First-principles data

DFT (r2SCAN) gives the carbon impurity at a Σ13 (510)/[001] symmetric tilt grain boundary in face-centered cubic copper (interstitial dopant, areal concentration 1.02×10¹⁸ m⁻²) a d_min(C-Cu) of 1.95 angstrom, a C solute Bader net charge of -1.04 e and a normal expansion relative to the clean grain boundary of 0.03 angstrom.